Crystal, System, Method, Remark, Result
OH-terminated amorphous HfO2 (6.7 OH nm⁻²), "reaction Si2H6 → SiH2(SiH3)* + H*, 1.19 nm² supercell", rev-vdW-DF2//r²SCAN+rVV10, r2SCAN+rVV10 missed its lab check on barriers; a lower path may exist; one patch of a glass that a learned potential made; other bonds change too; the saddle may be that of another motion, activation barrier (from the adsorbed state) 1.00 eV; transition-state energy (relative to the separated reactants) 0.50 eV
OH-terminated amorphous SiO2 (4.1 OH nm⁻²), "dicarbonyl(methylcyclopentadienyl)(nitrosyl)molybdenum adsorbed on a full inhibitor layer of (dimethylamino)trimethylsilane (bound by SiMe3(NMe2) + H* → SiC3H9* + C2H7N; 2.8 per nm²), less one molecule per cell,, 1.45 nm² supercell", transition-state theory on r²SCAN+rVV10, not checked against measurements; one patch of a glass that a learned potential made; the slab has a lower form; with estimated vibrations, Arrhenius activation energy of molecular desorption (250 °C) 0.60 eV; log10 of the prefactor of molecular desorption in s⁻¹ (250 °C) 17.9; log10 of the rate constant of molecular desorption in s⁻¹ (150 °C) 10.7; log10 of the rate constant of molecular desorption in s⁻¹ (250 °C) 12.1; log10 of the rate constant of molecular desorption in s⁻¹ (350 °C) 13.0